DFT results

B-niobia, P_O, on the 4e site with 2 Nb neighbours at a mean 1.93 Å by r2SCAN meta-GGA → r_min(P–Nb), charge state q = -1 2.32 Å, Δr(P) from the lattice site, q = -1 0.66 Å